cubic LaAuCdCu (F-43m) | PBEsol | D_calc: 10.11 g/cm^3 | mean nearest-neighbour distance: 3.011 Å | a-axis lattice constant: 6.953 Å | mean Au-site bond distance (CN = 8): 3.011 Å